Computed values

Within HSE06 on r2SCAN+rVV10 geometries, PtSSe(S-Pt-Se)/GaS in AbbA BaC stacking, PtSSe on top and its atoms listed from the bottom (stacking notation starts at the bottom, capitals mark anions, common in-plane lattice imposed on the layers) (remark: not checked against measurements) is found to have a calculated bandgap of 1.88 eV.
An Ir atom occupying a Si lattice site (IrSi) in alpha-quartz SiO2 (charge -2, spin 1/2, about C1 symmetry, nucleus: Si with 4 O at 1.58 to 1.64 Å, 3.04 Å from the atom with the most spin) was studied in r2SCAN on HSE06 geometries, where its site spin magnetisation (Voronoi-cell integration) equals 0.002 electrons.
The etch reaction FeCl2(s) + NH3(g) → FeCl2(NH3)(g) of bulk FeCl2 [C2/m] was studied in HSE06-D3(BJ)//r2SCAN+rVV10 (remark: only r2SCAN+rVV10 has a lab check's verdict), where its overall reaction energy, normalized per atom removed equals 1.04 eV.
Within HISS, a Zn atom occupying a Ga lattice site paired with a Be atom occupying a Ga lattice site (ZnGa–BeGa) in GaN (net magnetization 0 μB (q = 0), 1 μB (q = -1)) (remark: one charge is never the lowest (negative U); a lower electronic state was found; one vibration describes it poorly; from an extrapolated curve; such values missed their lab check) is found to have a S (q = -1, from the q = 0 geometry) of 74.
A surface Zn atom (bonded to F, and to C of the adsorbate; 0.4 Å above the adsorbate-free surface's top heavy atom) beside reacted GaMe3 (split into C2H6Ga (on F and O) and CH3 (on Zn)) on fluorinated wurtzite ZnO(10-10), with 11.9 F per nm² (coverage 0.75 per nm²) was studied in HSE06 ΔSCF on r2SCAN+rVV10 geometries (remark: its lab check passed, but had no case like this; the surface is metastable, as it has a lower form; other products may be lower), where its Zn 2p3/2 CLS relative to the substrate component equals 1.28 eV.
Within ωB97M-V/SMD//B3LYP-D4, the second intermediate in the aqueous cleavage of the Si-N bond of Si(NH2)(OH)2-NH2 (a cluster model of silicon nitride) by F⁻ with NH4⁺ (3 further explicit waters, etchant at 1 mol/L, its parts already together, associative path; at this point: adduct) is found to have a Wiberg bond index of the Si–N bond to the leaving group of 0.42, an intrinsic atomic orbital partial charge on the central silicon atom of 1.86 e, a leaving N atom charge (IAO) of -0.77 e and a Wiberg bond index of the newly formed Si–F bond of 0.50.
Within LDA, yttrium- and antimony-doped TiO2 anatase (1 Y and 1 Sb in place of titanium in 16 formula units) (lowest-energy configuration found, zero stress, space group C2, axes of the ideal anatase cell with a ≤ b) (remark: the same calculation in r2SCAN+rVV10 missed its lab check; the cell is polar, so this may be a frozen ferroelectric's response) is found to have an ω_soft (E ∥ a) of 247 cm⁻¹, a frequency of the b-polarised soft phonon of 247 cm⁻¹, a soft-mode frequency (E ∥ c) of 304 cm⁻¹, a relative contribution of the soft mode to the lattice dielectric constant along a of 0.14, a relative contribution of the soft mode to the lattice dielectric constant along b of 0.14 and a soft-mode fraction of the ionic dielectric tensor component ε_ion,cc of 0.16.
the splitting of H2* into 2 H* on Si-terminated tetragonal WSi2(112) with F precoverage of 7.2 per nm² (supercell area of 1.24 nm²) was studied in harmonic transition-state theory on optB88-vdW//rev-vdW-DF2 (remark: the same calculation in rev-vdW-DF2 missed its lab check on clean surfaces' barriers; the surface itself rearranges; may include a further rebuilding of the surface), where its log10 of the forward rate constant in s⁻¹ at 200 °C equals -0.9, its log10 of the forward rate constant in s⁻¹ at 300 °C equals 1.0, its log10 of the forward rate constant in s⁻¹ at 400 °C equals 2.3, its log10 of the reverse rate coefficient in s⁻¹ per surface site at 300 °C, for unit coverages of the reacting species equals -0.1 and its log10 of the reactive uptake coefficient at 300 °C, excluding site blocking by the layer equals -10.7.
Within r2SCAN+rVV10, a gain peak (mostly the O-H stretch of weakly hydrogen-bonded OH bonded to Al) in the infrared difference spectrum (after less before, reacting groups only, field normal to the surface, 20 cm-1 line width) of the step O-H* + SiMe3(NMe2) → O-SiMe3* + HNMe2 on AlN(10-10) with OH and H coadsorbed one per site on all first-layer Al and N atoms respectively (0.9 nm² surface cell) (remark: not checked against measurements; the product may have lower forms) is found to have an IR band strength gained per cell, quoted for a single line with the same peak height of 62 km/mol.
A surface Cu atom (bonded to H and 9 Cu, and to Si of the adsorbate; 0.1 Å above the adsorbate-free surface's top heavy atom; one of 2 alike) beside intact adsorbed SiH2Me2 on bare (111)-oriented copper surface (adsorbed at an areal density of 1.14/nm²) was studied in r2SCAN+rVV10, where its interatomic distance between bonded Cu and H atoms equals 1.60 Å, its lower end of the Cu–Cu bond-length range equals 2.51 Å, its maximum bond distance r_max(Cu–Cu) equals 2.57 Å and its Cu–Si bond length to the adsorbate equals 2.39 Å.
Within transition-state theory with Eckart tunneling on PBE0-D3(BJ)//ωB97X-D3(BJ), the gas-phase protolysis Ir(CH2CHCHCH2)Cp + HCOOH → Ir(CH2CHCHCH2)(HCOO) + CpH (remark: the same calculation in ωB97M-V missed its lab check on rates) is found to have a log10(k_∞/cm³ molecule⁻¹ s⁻¹) at 100 °C of -32.9, a log10(k_∞/cm³ molecule⁻¹ s⁻¹) at 200 °C of -29.0, a log10(k_∞/cm³ molecule⁻¹ s⁻¹) at 300 °C of -26.4 and a log10(k_∞/cm³ molecule⁻¹ s⁻¹) at 400 °C of -24.6.
Within r2SCAN, a P atom occupying a C lattice site paired with a Mg atom occupying a Si lattice site (PC–MgSi) in 4H-SiC [P6_3mc, hexagonal] (4H polytype, charge -1, C3v symmetry, local vibrational mode: the 5th highest of 5, mostly of atoms other than the defect's Mg, in a phonon gap) is found to have a maximum kinetic energy distribution (KED) fraction among the 3 carbon atoms 2.04 Å from the defect's magnesium of 0.18, a fraction of the mode's kinetic energy on a C atom 2.04 Å from the defect's Mg atom (2nd largest fraction among 3 such atoms) of 0.18, a mode KE fraction on one C at 2.04 Å from defect Mg (3rd highest of 3 values) of 0.18 and a fractional contribution to the mode kinetic energy from a C neighbour 2.57 Å away from the Mg of the defect of 0.15.
inward diffusion of B at the ferromagnetic Ni(100) surface (1.8 B atoms/nm², from its most stable site on the surface to that up to 2.15 Å deep) was studied in rev-vdW-DF2 + harmonic transition-state theory (remark: not checked against measurements), where its log₁₀ rate constant (s⁻¹) at 200 °C equals 4.0, its log₁₀ rate constant (s⁻¹) at 300 °C equals 5.5 and its log₁₀ rate constant (s⁻¹) at 400 °C equals 6.6.
Within HSE06, an Er atom occupying an Al lattice site (ErAl) in rhombohedral perovskite LaAlO3 is found to have a d_min(Er–O), q = +1 of 2.10 Å, an off-centre displacement of the Er atom at charge +1 of 0.04 Å, a d_min(Er–O), q = 0 of 2.11 Å and an off-centre displacement of the Er atom at charge 0 of 0.00 Å.
bond cleavage in adsorbed C2H5 yielding C2H4* + H* on the Mo/Si termination of tetragonal MoSi2(110) was studied in rev-vdW-DF2, where its transition-state C–H bond length for the bond being broken equals 2.05 Å, its ν‡ (magnitude of the imaginary frequency, fixed slab) equals 76 cm⁻¹, its Bader charge on the adsorbate in the transition state (net) equals -0.71 e and its ZPVE correction to the forward barrier height equals -0.10 eV.
Within r2SCAN, C diffusion along the coincidence interface of Ir(111) with N-terminated wurtzite AlN(000-1) (near-coincidence 4:3 cell, rotated through 30°, AlN layer under 1% and 1% in-plane strain) (remark: this method missed its lab check; an idealized interface) is found to have an E_a along [-101], with any defect formation energy included of 0.98 eV, an E_a along [1-21], with any defect formation energy included of 0.98 eV, an activation energy difference relative to bulk diffusion, along the easiest direction of -0.57 eV and a Q_gb − Q_v + E_seg (minimum over directions, E_seg < 0 for segregation) of -2.28 eV.
Within r2SCAN, a Sr atom occupying a Zr lattice site (SrZr) in orthorhombic PbZrO3 is found to have a d_min(Sr–O), q = 0 of 2.34 Å, an off-centre displacement of the Sr atom at charge 0 of 0.25 Å, a d_min(Sr–O), q = -2 of 2.31 Å and an off-centre displacement of the Sr atom at charge -2 of 0.17 Å.
Within DD-PBE0 on HSE06 geometries, a Ta atom occupying a Hf lattice site paired with a F atom occupying an O lattice site (TaHf–FO) in HfZrO4 [Pc, monoclinic] (polar orthorhombic phase, Hf and Zr in alternate (001) planes, charge -1, spin 1/2, on the O site with 2 Hf and 2 Zr at a mean 2.19 Å, about C1 symmetry, nucleus: Ta with 6 O at 1.99 to 2.42 Å and 1 Zr at 2.91 Å, part of the defect and with the most spin) (remark: transition-metal guests' couplings missed their lab check; this charge is never the stable one; much of the isotropic part may be the PAW potential's error; the PAW potential made test molecules' isotropic parts too large; the orbital term is left out, and may be large; the isotropic part lacks core polarization) is found to have an isotropic hyperfine coupling constant of ¹⁸¹Ta of -213 MHz.
Within r2SCAN, In on Ge's site at the 30° Shockley partial in Ge [Fd-3m] (Burgers vector 1/6⟨112⟩, line along ⟨110⟩, glide plane (111), core structure: glide set, with its core atoms paired along the line, one defect per 16.1 Å of line) is found to have a shortest interatomic distance to In at the core in charge state -1 of 2.56 Å, a q_Löwdin(In) at the dislocation core, defect charge q = -1 of 0.07 e, a separation between the most favourable binding site and the centre of the dislocation core in charge state -1 of 3.3 Å and a ΔV/V (Voronoi) of its most favorable site in the clean core (q = -1) of 5.8 %.
H at the Σ5 symmetric tilt grain boundary on the (210) plane with [001] tilt axis in fcc Ag (one solute per 0.75 nm² of boundary area) was studied in RPBE (remark: only its sign in r2SCAN was checked against measurements), where its Rice-Wang ΔW_sep per solute, most favorable free-surface site on either side of the fracture (< 0 embrittling) equals -0.33 eV.
Within r2SCAN+rVV10//rev-vdW-DF2, the reaction H2* → 2 H* on Mo(321) precovered with 7.2 Cl per nm² (1.11 nm² cell) (remark: the same calculation in rev-vdW-DF2 missed its lab check on clean surfaces' barriers) is found to have an E_a from the adsorbed reactant of 0.05 eV, a reverse barrier height, E_b,rev, from products at infinite separation on the surface of 1.16 eV, a transition-state energy relative to the gas-phase reactant of -0.29 eV and a TS energy shift, covered minus clean surface, gas-referenced of 0.27 eV.
the F-43m SiGe host with oxygen incorporated at 1.56% of the germanium lattice positions (3.7×10²⁰ cm⁻³) (ordered alloy, periodic array of neutral dopants, at the undoped r2SCAN lattice, site symmetry mm2) was studied in r2SCAN (remark: not checked against measurements), where its average distance from O to its nearest neighbors equals 2.391 Å, its minimum nearest-neighbor bond length d_min of O equals 1.685 Å, its d_max(O–NN) equals 3.098 Å, its displacement of the O atom from its ideal lattice site equals 1.16 Å, its mean nearest-neighbour distance at the substitution site in the pristine host equals 2.402 Å and its average relative change in lattice parameter for an unconstrained cell equals -0.180 %.
An O atom occupying a S lattice site paired with a F atom occupying a S lattice site (OS–FS) in molybdenite (MoS2) [P6_3/mmc, hexagonal] (2H polytype, at the measured lattice, charge -1, Cs symmetry, local vibrational mode: the highest of 4) was studied in PBEsol, where its harmonic wavenumber equals 515 cm⁻¹.
Within PBEsol on r2SCAN+rVV10 geometries, a free-standing (111) slab of monoclinic (P21/c) ZrO2 with 6 cation layers (bare film, 1 Zr replaced by Ge per 49 Å², dopants in the first cation layer) (remark: not checked against measurements; includes a lasting rearrangement of the host) is found to have an energy to incorporate germanium from rutile-structured GeO2 while expelling monoclinic ZrO2 of 0.260 eV per Ge and a change in vacuum-level offset upon doping (face nearer the dopants minus far face) of 0.38 eV.